With DD-RSH-CAM, we obtain for MgH(BH4) in I-4 a theoretical excess of the least direct gap over the band gap by DD-RSH-CAM of 0.08 eV.